formula  space group  theory  volume [Å³ per atom]
monoclinic ordered Mg0.25Hg0.25Zn0.5Se0.5S0.5  Cm  vdW-DF-C09  23.7
LaRuIrP2  I-4m2  rVV10+SOC  18.6
orthorhombic Co5Ag3  Cmmm  GGA-PBEsol  12.8
trigonal Ga3BN2P2  P3m1  GGA-PBEsol  13.5